Computed values

r2SCAN+rVV10 predicts that a Si atom (in ClSi; bonded to Cl, and to 3 Pd of the surface) of reacted Si2Cl6 (split into Cl3Si (on Pd), 2 × Cl (on Pd) and ClSi (on Pd)) on pristine palladium (111) substrate (coverage 0.95 per nm²) (remark: other products may be lower) has a r(Si-Cl) of 2.02 angstrom, a shortest Si–Pd bond length to the surface of 2.21 angstrom, a maximum Si–Pd bond distance to the substrate of 2.27 angstrom and a height above the topmost non-hydrogen atom of the adsorbate-free surface of 1.6 angstrom.

r2SCAN+rVV10 gives a surface Si atom (bonded to Cl and 2 Si, and to O of the adsorbate; 1.9 Å below the adsorbate-free surface's top heavy atom; one of 2 alike) beside reacted SOCl2 (split into Cl2S (with no bond to the surface) and O (on Si)) on Cl-terminated Si(100)-(2×1) (one Cl per dimer atom) (coverage 0.85 per nm²) (remark: other products may be lower) a r(Si-Cl) of 2.04 angstrom, a d(Si–Si) of 2.35 angstrom and a Si(surface)-O(adsorbate) bond distance of 1.64 angstrom.